Calculated properties

CoAl(110)/Pca2_1-ZrO₂(001)/CoAl(110) heterostructure under short-circuit boundary conditions, 8 cation planes thick, CsCl-type CoAl strained to fit the film, abrupt single-domain model, polarization counted from cubic fluorite, polarized from bottom to top, with one O moved from the film's outermost layer into the electrode at the bottom interface, one per 80 Å², neutral cell
functional: PBEsol with a finer k-mesh on r2SCAN+rVV10 geometries
remark: the same calculation in r2SCAN+rVV10 missed its lab check; the electrode is strained by up to 6.5%; an energy is sensitive to spin
energy change on moving that oxygen atom into the electrode: 3.12 eV

a shorted capacitor of polar (Pca21) ZrO2 (001) between Pt(110) electrodes, 8 cation planes thick, fcc Pt strained to fit the film, abrupt single-domain model, polarization counted from cubic fluorite, polarized from bottom to top, with one O moved from the film's outermost layer into the electrode at the top interface, one per 80 Å², neutral cell
functional: LDA on r2SCAN+rVV10 geometries
remark: the same calculation in r2SCAN+rVV10 missed its lab check; the electrode is strained by up to 5.3%; an electrode reconstructed; the defect may be spread over several sites; includes a change in the film far from the defect
energy change on moving that oxygen atom into the electrode: 2.88 eV